Computed values

LDA on r2SCAN+rVV10 geometries predicts that a wurtzite Al0.67Sc0.33N(0001) thin-film capacitor with its top and bottom Mo(110) electrodes shorted together (8 cation planes thick, ordered alloy with zigzag chains of the rarer cation, bcc Mo strained to fit the film, abrupt single-domain model, with Al in place of all the outermost cations at its top interface, polarized away from the top interface) (remark: not checked against measurements) has a Φn(top interface) − Φn(stoichiometric top interface) of -0.10 eV. r2SCAN+rVV10 gives a shorted capacitor of wurtzite Al0.67Sc0.33N (0001) between Ti-ended TiN(111) electrodes (8 cation planes thick, ordered alloy with zigzag chains of the rarer cation, rock-salt TiN strained to fit the film, single domain, with Y in place of all the outermost cations at its top interface, polarized toward the top interface) (remark: not checked against measurements; the electrode is strained by up to 5.6%; an interface reacted) a Φn(top interface) − Φn(stoichiometric top interface) of -0.73 eV.